{"compound": "Ti4ZnAl11", "space_group": "P4mm", "system": "Ga substituting for Al (site 6 of 7), 4.55% Ga", "method": "MS1", "density of states within about 0.4 eV of the Fermi level [states/eV per atom]": 0.355}
{"compound": "Ti4Rh8NiPd3", "space_group": "I4/mmm", "method": "r²SCAN", "density of states within about 0.4 eV of the Fermi level [states/eV per atom]": 0.825, "energy of mixing from TiRh2Ni and TiRh2Pd in the P4/mmm structure [meV/atom]": 3.150}
{"compound": "BaIr8P4", "space_group": "P-1", "system": "S_P defect, substituted fraction x = 1/8", "method": "LDA", "density of states within about 0.4 eV of the Fermi level [states/eV per atom]": 0.442}
{"compound": "Ta3In", "space_group": "Pm-3n", "method": "optB88-vdW", "density of states within about 0.4 eV of the Fermi level [states/eV per atom]": 1.242}